Calculated properties

Within HSE06, migration of the Ni interstitial in garnet Y$_{3}$Al$_{5}$O$_{12}$ (charge state +2, unpaired electrons: 2) is found to have a migration barrier (in all three dimensions) of 0.76 eV.

Within r2SCAN+rVV10 with HSE06 band edges, a Si-on-P substitution (Si$_\text{P}$) in monoclinic Ba1 P3 (C2/m) (lattice site 4i, frac. coords [0.41, 0, 0.02]) is found to have a transition level above valence band (+1/0) of 0.52 eV, a transition level below conduction band (+1/0) of 0.65 eV, a transition level above valence band (0/-1) of 0.61 eV and a transition level below conduction band (0/-1) of 0.56 eV.